First-principles data

dilithium oxide (0 0 1) (P4_2/mnm, tetragonal), 9.2 Å thick | DFT-HSE06 | mean nearest-neighbour (NN) spacing 1.824 Å | slab thickness d between the centres of the outermost atoms 7.477 Å | shortest nearest-neighbor distance 1.741 Å